Calculated properties

Q: What does DFT (r2SCAN) give for BaAlRuO<sub>6</sub> (space group No. 149)?
A: The bulk modulus is 92 GPa.